Computed values

According to r2SCAN meta-GGA, a Ga atom (bonded to 4 O; 3.54 Å from the defect) at an O vacancy holding one H (charge +1; as H on metal; the missing O was bonded to 3 In and 1 Zn; nearest metals Zn at 1.9 Å, In at 2.0 Å, In at 2.4 Å, In at 2.4 Å and Ga at 3.5 Å) in glassy InGaZnO4 (remark: not checked against measurements; a learned potential made the glass; without the cell's charged background, about 0.2 eV higher per unit of positive charge; with the core hole its sign may differ) has an initial-state contribution to the Ga 1s binding energy shift from the average over Ga atoms in the defect-free film of -0.33 eV and an initial-state Ga 1s core-level binding energy shift relative to the same atom in the defect-free structure of 0.08 eV.
At the ωB97X-D3(BJ) level, gaseous SrS⁻ (doublet, anion of: strontium monosulfide) shows a zero point energy (ZPE) of 0.024 eV and a harmonic frequency ωe of 381 cm-1.
According to ωB97M-V without VV10//ωB97X-D3(BJ), gaseous SiMe2(OMe)2 (name: dimethoxydimethylsilane) (remark: not checked against measurements) has an orientationally averaged static electronic polarizability of 12.3 Å³.
According to ωB97M-V//ωB97X-D3(BJ), the gas-phase dissociation In(SiMe3)Cl2⁻ → In(SiMe3)Cl + Cl⁻ (remark: not checked against measurements) has a dissociation energy at 0 K of 1.94 eV.
According to r2SCAN with HSE06 band edges, a molybdenum-on-beryllium substitution (Mo_Be) in wurtzite BeO (P63mc) (remark: a further charge may be stable) has a lowest stable charge state of -4 e.
At the HSE06 hybrid DFT level, Sn-site Sb in free-standing 1T-SnSe2 single layer (remark: such sites, shapes and spins missed their lab check) shows a net spin magnetic moment (q = -1) of 0.0 Bohr magnetons, a d(Sb–Se) to the nearest neighbour at q = -1 of 2.84 Å and a Bader charge of the Sb atom in charge state -1 of 1.12 e.
According to HSE06 on r2SCAN geometries, Si3Ge (space group P-4m2) with 4.17% of the Si atoms replaced by Al (1.5×10²¹ cm⁻³) (ordered alloy, periodic array of neutral dopants, site beside 2 Si and 2 Ge, at the undoped r2SCAN lattice, site symmetry mm2, no spin-orbit coupling) (remark: this method missed its lab check; another form is close in energy, and other methods may prefer it) has an optical effective mass of the undoped host at the same hole concentration in the rigid-band approximation of 0.375 mₑ and an unscreened intraband plasma energy ħω_p of the dopant-free host with the Fermi level rigidly shifted to the same hole density of 2.36 eV.
According to r2SCAN on r2SCAN+rVV10 geometries, reacted ZrCp(NMe2)3 (split into C9H17N2Zr (on O) and C2H6N (on Si)) on surface of dried amorphous SiO2, with exposed Si atoms under strain and 1.4 free OH per square nanometre (coverage 0.69 per nm²) (remark: one small patch, and a learned potential made the glass; the surface is metastable, as it has a lower form; other products may be lower) has a change in the vacuum energy level from the adsorbate-free to the adsorbate-covered surface of -0.69 eV.